1. glassy Zr$_2$Al$_2$O$_7$, reaction Zr-O + HF → Zr-F + H-O of one molecule with one Zr-O bond, at one 2.22 Å bond picked for a low product, with the attacked Zr bonded to 7 O, and the leaving O to 3 Zr at angles of 87° and 104° to the bond: r2SCAN+rVV10 (remark: this method missed its lab check on reaction energies; a learned potential made the glass; other bonds change too; the search is unsure in glasses with a metal; the molecule splits at another bond first) ΔG$_{rxn}$ (25 °C, each gas at 1 bar) -0.98 eV, ΔG$_{rxn}$ (400 °C, each gas at 1 bar) -0.37 eV, ΔG$_{rxn}$ (900 °C, each gas at 1 bar) 0.43 eV
2. Cl_O in a-InGaZnO$_4$: DFT-HSE06 (remark: a learned potential made the glass; not checked against measurements) standard deviation σ of the site-resolved reaction energies for filling oxygen vacancies of charge 0 from ½Cl$_2$ to give defects of charge +1 with the Fermi level at the bottom of the conduction band 0.57 eV, standard deviation σ of the site-resolved reaction energies for filling oxygen vacancies of charge +2 from ½Cl$_2$ to give defects of charge +1 with the Fermi level at the bottom of the conduction band 0.56 eV
3. CoSi [P2$_1$3], free-standing wire, 0.98 nm across and running along [111],, 54 atoms per repeat, as Co27Si27: DFT-r2SCAN (remark: partly reconstructed from the ideal cut; magnetic here, unlike the bulk, perhaps spuriously) maximum magnetic moment per atomic site 1.52 Bohr magnetons, minimum local magnetic moment (negative if antiparallel to the largest) -0.82 Bohr magnetons, Σμ_i over all atoms in the 54-atom cell 15.95 Bohr magnetons
4. amorphous SiO2 with 4.1 OH per nm², band of the rock of CH3 bonded to N (mixed with the N-C stretch of CH2 bonded to C and N; rock of CH3 bonded to C; the higher in wavenumber of 2 such; 2 modes per cell) at the reacting site after the step O-H* + Hf(NEtMe)4 → O-Hf(NEtMe)3* + HNEtMe, 1.5 nm² cell: r2SCAN+rVV10 (remark: one small patch, and a learned potential made the glass; the product may have lower forms) relative weight of the specified vibration in the band 39 %